Computed values

Compound & Symmetry & Functional & net spin moment [Bohr magnetons per atom] \\
\hline
Al₃Pt₁₂Cr & P4/mmm, no. 123 & r²SCAN & 0.0 \\